Calculated properties

Calculations on a monovacancy complexed with a substitutional sulfur dopant in diamond cubic silicon (Fd-3m, No. 227) (charge state +1, total spin 1/2, point group approx. Cs) with DD-PBE0 on HSE06 geometries yield an integrated spin density summed over all S sites of 0.01 electrons and an integrated spin density summed over all Si sites of 0.99 electrons.
Calculations on an H atom (neighbours Zn at 1.71 Å (which has 3 O), In at 1.89 Å (4 O); nearest O at 2.59 and 2.71 Å) at interstitial H (charge -1; as H on metal; nearest metals Zn at 1.7 Å, In at 1.9 Å, Zn at 2.7 Å, In at 2.9 Å and Ga at 3.3 Å) in InGaZnO4 in the amorphous phase with LAK on r²SCAN geometries (remark: such values missed their lab check, which had only other elements; a learned potential made the glass; usually not the lowest form at this charge; includes a lasting rearrangement of the glass) yield a C_Q(²H) of 0.071 MHz and an electric-field-gradient (EFG) asymmetry η of 0.11.
Calculations on the gas-phase DEA reaction Ti(O)H2 + e⁻ → Ti(O)H⁻ + H with ωB97M-V//ωB97X-D3(BJ) (remark: not checked against measurements) yield a thermochemical reaction threshold ΔE(0 K) of 1.52 eV.
With rev-vdW-DF2, we obtain for cyclo[C(C)CCHCHCHCH] adsorbed on Ru(10-15) a net adsorbate charge (Bader partitioning of the electron density) of -1.12 e, a work function change upon adsorption at one adsorbate per 1.35 nm² of -0.45 eV and a highest-frequency harmonic mode of the adsorbate of 3092 cm-1.
Calculations on interstitial N at the ⟨100⟩ edge dislocation in Mo (Im-3m) (Burgers vector ⟨100⟩, line along ⟨011⟩, glide plane (011), one defect per 8.9 Å of line) with r²SCAN on PBEsol geometries (remark: this method missed its lab check in other metals) yield a defect–dislocation binding energy, positive for attraction of 2.64 eV.
Calculations on a free-standing (110)-oriented anatase TiO2 film (I41/amd, 10 cation layers thick) (uncovered surfaces) with PBEsol on r²SCAN+rVV10 geometries (remark: not checked against measurements) yield an E_surf (mean of both faces) of 1.19 J m-2 and an unsigned vacuum potential jump ΔV_vac between opposite faces of 0.00 eV.
With rev-vdW-DF2, we obtain for a parallel bilayer of InSe sliding from AbbA BccB to AbbA CaaC stacking (under a vertical pressure of 1 GPa, sites lettered from the bottom, anions in capitals) (remark: not checked against measurements; sensitive to the choice of valence shells) a FK-model line energy of a shear stacking boundary of 0.799 eV/nm, an energy per unit length of a tensile strain soliton (FK model) of 1.320 eV/nm and a domain wall width w_tensile (FK model) of 4.40 nm.
With HISS, we obtain for a Si dangling bond (backed by two C and one N) near the interface of nitrided SiO2 on 4H-SiC(11-20) (0.6 Å into the 4H-SiC from interface 1, total charge 0, reaction: Si-H → bare Si + H in a nearby bond) (remark: one path at one site in one model; the bonds that change differ from those named; the same calculation in HSE06 missed its lab check) a barrier for the forward reaction of 3.50 eV, an E_TS − E_FS of 0.69 eV and an energy change of the reaction (products minus reactants) of 2.81 eV.
With PBEsol, we obtain for polar Pca2₁ ZrO2 containing Sc on 12.5% of cation sites together with compensating O-site vacancies on 3.12% of O sites (σ = 0, Zr28Sc4O62 SQS (one configuration), monodomain, direction 1 = longest axis, direction 3 = +P defined from the fluorite structure) (remark: not checked against measurements) an elastic stiffness C44 of 57 GPa, an elastic stiffness C55 of 54 GPa and an elastic stiffness C66 of 78 GPa.
Calculations on [Zn(C3H4N2)(H2O)5]^2+ + C3H4N2 <=> [Zn(C3H4N2)2(H2O)4]^2+ + H2O (aqueous) (ligand, in any protonation state: pyrazole) with ωB97M-V/SMD//B3LYP-D4 with 12 explicit outer waters (remark: this method missed its lab check; the method's mean absolute error on like measurements is 1.8 log units) yield a log10 of the complex formation constant at 25 °C of 1.5 and a standard-state reaction Gibbs free energy (25 °C) of -8.7 kJ mol⁻¹.
Calculations on a 3-atom Co cluster on Ag(111) (lowest form found, unreacted with the surface) with r²SCAN+rVV10 (remark: this method missed its lab check) yield an energy gain per atom on clustering of isolated adatoms (positive if clustering is favorable) of 0.46 eV, an energy required to detach a single atom from the cluster onto the bare surface as an isolated adatom of 0.93 eV and an average binding energy per atom of the supported cluster, free-atom reference (positive = bound) of 3.06 eV.
With scalar-relativistic r²SCAN, we obtain for an isolated pair of neutral Mo and Ru atoms (lowest electronic state found) an E(next) − E(lowest) for the electron configurations found at R = 0.35 Å of 0.80 eV, an E(next) − E(lowest) for the electron configurations found at R = 0.4 Å of 0.14 eV, an E(next) − E(lowest) for the electron configurations found at R = 0.45 Å of 0.30 eV, an E(next) − E(lowest) for the electron configurations found at R = 0.5 Å of 0.36 eV, an E(next) − E(lowest) for the electron configurations found at R = 0.6 Å of 0.04 eV and an E(next) − E(lowest) for the electron configurations found at R = 0.7 Å of 0.14 eV.
Calculations on one H2 molecule in a-SiO2 after densification (one amorphous cell, at its Si10O10 ring bottleneck, nearest atom 2.13 Å from the center in the gas-free matrix, minimum penetrant–matrix distance H–O 2.19 Å) with r²SCAN+rVV10 (remark: not checked against measurements; the glass is a bond-switching model) yield a permeation energy barrier ΔE_perm (top of the easiest pathway through the glass, with the free gas as zero) of 0.47 eV, a bottleneck energy of the easiest diffusion path through the glass, relative to the most stable site of 0.62 eV and a ZPVE contribution to the permeation energy barrier of 0.13 eV.
Calculations on wurtzite GaN alloyed with Yb at 8.33% of the cation sites (stress-free, Ga44Yb4N48 SQS supercell, one configuration, monodomain) with r2SCAN (remark: not checked against measurements) yield an elastic stiffness C11 of 325 GPa, an elastic stiffness C12 of 132 GPa, an elastic stiffness C13 of 106 GPa, an elastic stiffness C33 of 335 GPa and an elastic stiffness C44 of 89 GPa.
With rev-vdW-DF2//r²SCAN+rVV10, we obtain for the reaction O-HfCl3* + H2O → O-HfCl2(OH)* + HCl (co-reactant's ligand exchange; following O-H* + HfCl4 → O-HfCl3* + HCl; the grafted Hf is bonded to one O and two OH of the surface) on hydroxylated α-Al2O3(0001) with 15.3 bridging OH/nm² (1.37 nm² surface cell) (remark: r2SCAN+rVV10 missed its lab check on barriers) a ΔE‡ (from the adsorbed state) of 0.70 eV, an apparent activation energy (TS relative to the separated reactants) of -0.03 eV, an E_b,rev referenced to the adsorbed products of 0.15 eV and an energetic span of the reaction path, desorption included (largest rise from any state to a later one) of 1.08 eV.
Calculations on an O atom (bonded to 2 Ga and 1 Zn; 2.82 Å from the defect) at an O vacancy (charge +2; the missing O was bonded to 1 Ga and 2 Zn; nearest metals Ga at 2.3 Å, Zn at 2.9 Å, Ga at 2.9 Å, Zn at 2.9 Å and Ga at 3.3 Å) in amorphous gallium-zinc oxide (5:1 Ga:Zn) with r2SCAN (remark: not checked against measurements; a learned potential made the glass; without the cell's charged background, about 0.2 eV higher per unit of positive charge; with the core hole its sign may differ) yield an initial-state O 1s core-level binding energy shift relative to the O average in the defect-free film of 0.10 eV and an O 1s binding energy shift without final-state effects, relative to the same atom in the absence of the defect of 0.37 eV.
With HSE06, we obtain for V_O defect in the interface region of a-HfO2 on a-InGa3Zn2O8 (at a depth of 1.0 Å in amorphous HfO2 from interface 1, 3-fold coordinated by Hf) (remark: one site in one model; shallow levels aren't counted; includes a wider rearrangement of the stack; a lower structure may be missing) a q for E_VBM ≤ E_F ≤ E_CBM in a-InGa3Zn2O8 of 2 e.
Calculations on a substitutional selenium dopant in carbon (C) (Fd-3m, No. 227) (charge q = 0, n_def = 1×10²⁰ cm⁻³) with r²SCAN + T-matrix and Boltzmann transport (remark: this method missed its lab check) yield a κ_L at 200 K of 546 W/(m K), a κ_L at 400 K of 333 W/(m K) and a κ_L at 600 K of 316 W/(m K).
Calculations on Al(N(CH3)2)2F* on Al-terminated Al3Ti(110) with detailed balance with unit sticking on RPBE//rev-vdW-DF2 (remark: the same calculation in rev-vdW-DF2 missed its lab check on binding energies) yield a log10 k_des(200 °C) in s⁻¹ of 5.5, a log10 k_des(300 °C) in s⁻¹ of 8.0 and a log10 k_des(400 °C) in s⁻¹ of 9.7.
Calculations on the gas-phase dissociative ionization e⁻ + Hthd → (CH3)3CC(OH)CHCO + tBu⁺ + 2 e⁻ (parent molecule: 2,2,6,6-tetramethyl-3,5-heptanedione (enol)) with r²SCAN-D4//ωB97X-D3(BJ) yield a thermochemical reaction threshold ΔE(0 K) of 10.01 eV.
Calculations on the formation of 2 N* from surface-bound N2 on the (111) facet of Rh with NH already adsorbed at an areal density of 4.0 nm⁻² (surface cell area 1.01 nm²) with harmonic transition-state theory on RPBE//rev-vdW-DF2 yield a decadic logarithm of the forward rate coefficient in s⁻¹ at 200 °C of -16.7, a decadic logarithm of the forward rate coefficient in s⁻¹ at 300 °C of -11.7, a decadic logarithm of the forward rate coefficient in s⁻¹ at 400 °C of -8.1, a log10 of the reverse rate constant in s⁻¹ at 300 °C, per site at unit coverages of -8.8 and a log10 of the reactive uptake coefficient at 300 °C, excluding site blocking by the layer of -26.6.
Calculations on the aqueous [AgCl3]²⁻ ion (trigonal planar, singlet) with ωB97M-V/SMD//B3LYP-D4 with no outer waters yield an orbital energy of the HOMO of -8.457 eV, a LUMO energy level (E_LUMO, potentially a diffuse state) of 0.759 eV, a continuum solvation free energy ΔG_solv of -715.9 kJ mol⁻¹ and a magnitude of the dipole moment with the center of mass as origin of 0.04 D.
With DD-r²SCAN, we obtain for B migration by the vacancy mechanism in 4H-SiC (P63mc) (path: the lowest for long-range travel within one plane, on Si's site, paired with a vacancy of Si, charge 0) (remark: a rival form or path lies close; the supercell may bias an open shell's anisotropy; not checked against measurements) a rate of change of the diffusion barrier with equibiaxial tensile strain in the (001) plane of -298 meV/%, a (∂E_m/∂ε)_min over orientations, uniaxial stress along [100], tension positive of -257 meV/% and a maximum strain derivative of the migration barrier over orientations, uniaxial stress along [100] (tensile strain positive) of -49 meV/%.
With ωB97M-V//ωB97X-D3(BJ), we obtain for the gas-phase dissociation SiF2(OH)2⁺ → SiF2(OH)⁺ + OH (remark: not checked against measurements) a 0 K dissociation energy of 2.10 eV.
Calculations on the SiI4 adsorbate on a Mo/Si-terminated (110) slab of tetragonal MoSi2 with detailed balance with unit sticking on r²SCAN+rVV10//rev-vdW-DF2 (remark: the same calculation in rev-vdW-DF2 missed its lab check on binding energies) yield a log10 k_des(200 °C) in s⁻¹ of -15.0, a log10 k_des(300 °C) in s⁻¹ of -9.5 and a log10 k_des(400 °C) in s⁻¹ of -5.6.
With LC-ωPBE-D3(BJ)/SMD//B3LYP-D4 with no outer waters, we obtain for the reaction [Ga(NH3)3(H2O)3]³⁺ + NH3 ⇌ [Ga(NH3)4(H2O)2]³⁺ + H2O in aqueous solution (remark: the same calculation in ωB97M-V/SMD missed its lab check; the method's mean absolute error on like measurements is 8.8 log units) a log10 of the complex formation constant at 25 °C of 7.4.
With HSE06 on r²SCAN+rVV10 geometries, we obtain for monoclinic P21/c ZrO2 with 6.25% cation-site Gd doping and 1.56% of O sites vacant for charge compensation (lattice-matched to the polar phase's (001) plane under +2% biaxial strain, own minimum-energy orientation, cation disorder from a single Zr30Gd2O63 SQS) (remark: not checked against measurements; 4f levels left out) a calculated energy band gap (counting any defect levels) of 5.17 eV.
Calculations on vacancy-trapped nitrogen in palladium (Pd) (Fm-3m, No. 225) (N adjacent to 5 Pd, relative to the vacancy-free host and N2 gas) with RPBE on rescaled r²SCAN geometries (remark: not checked against measurements; run without spin, though r2SCAN would give the crystal moments) yield an energy of solution ΔE_sol (ZPE not included) of 2.35 eV and an energy of dissolution (r2SCAN ZPVE included) of 2.37 eV.
Calculations on Al2Lu (Fd-3m) (stoichiometric crystal) with RPBE + transition-state theory with r²SCAN vibrations (remark: the same calculation in r2SCAN missed its lab check on diffusion in compounds; a lower path may exist) yield a -d ln D/d(1/k_BT) at 300 °C, D being the net-transport (not tracer) diffusivity of Lu of 2.49 eV, a log10 of the mass-transport (non-tracer) diffusion coefficient of Lu in cm²/s at 100 °C of -35.5, a log10 of the mass-transport (non-tracer) diffusion coefficient of Lu in cm²/s at 300 °C of -23.8 and a log10 of the mass-transport (non-tracer) diffusion coefficient of Lu in cm²/s at 400 °C of -20.6.
With transition-state theory on optB88-vdW//r²SCAN+rVV10, we obtain for the reaction BuSH → SBu* + H* (by S-H scission, on the surface's metal atoms; BuSH = butanethiol) on O-precovered W(110) (θ = 0.5 ML, threefold hollows, 2×1 structure) (surface cell area 1.13 nm², p = 10 Pa) (remark: r2SCAN+rVV10 missed its lab check on sticking probabilities) an activation energy of the reaction from the adsorbed state, from the local Arrhenius slope at 250 °C of 0.33 eV, a log k (base 10, k in s⁻¹) for the surface reaction from the adsorbed state at 250 °C of 9.6, a log10 of the backward rate constant (s⁻¹) at 250 °C of -0.5 and a log10 of the reactive sticking coefficient at 250 °C of 0.0.
Calculations on an In atom (with a share of the trapped electrons; neighbours O at 2.15, 2.15 and 2.38 Å; nearest metal In at 3.22 Å; 2.46 Å from the defect) at an O vacancy holding one H (charge -1; as H on metal; the missing O was bonded to 2 In and 1 Ga; nearest metals Ga at 1.9 Å, In at 2.2 Å, In at 2.5 Å, In at 3.5 Å and In at 3.7 Å) in non-crystalline In–Ga–Zn oxide with [In]:[Ga]:[Zn] = 3:1:1 with LAK ΔSCF on r²SCAN geometries (remark: not checked against measurements; a learned potential made the glass; it may ionize in a larger cell; metals trap two of the electrons, and in HSE06 such forms are almost never as stable as charge +1; without the cell's charged background, about 0.2 eV higher per unit of positive charge) yield an In 3d core-level binding energy shift relative to the In average in the defect-free film of -0.98 eV.
Calculations on cobalt at an interstitial site in monoclinic hafnium oxide (P21/c, No. 14) (charge +3, spin 1, about Ci symmetry, nucleus: Hf with 7 O at 2.02 to 2.22 Å and 1 Co at 2.59 Å, 2.59 Å from the atom with the most spin, mean of 2 alike) with PBEsol on HSE06 geometries (remark: another electronic state than HSE06's) yield a Voronoi atomic spin population ρ of -0.004 electrons.